Simulation summary

tetragonal NbKO<sub>3</sub>, K-site Sr (SrK), 1 in 8 | r2SCAN | unit-cell parameter a: 4.000 Å | cell parameter along the c axis: 4.000 Å | ⟨d⟩ from the doped site to its 12 NNs: 2.779 Å | change in cell volume per atom: -1.371 %
Pb4C3Ge (P-4m2), neutral Pb vacancy (next to 4 C), 32-atom cell, from the pure elements | r2SCAN | formation enthalpy: 4.01 eV
monoclinic In<sub>2</sub>ScN<sub>3</sub> (Cc) | PBE | unit-cell parameter a: 10.68 Å | lattice parameter b: 6.173 Å | cell parameter along the c axis: 6.711 Å | mass density: 5.627 g/cc | average nearest-neighbor distance: 2.135 Å | conventional-cell β: 122.4 deg
tetragonal Pd<sub>2</sub>CaSi<sub>2</sub> (I4/mmm) | PBEsol | DOS within ~0.4 eV of E<sub>F</sub>: 0.512 states/eV per atom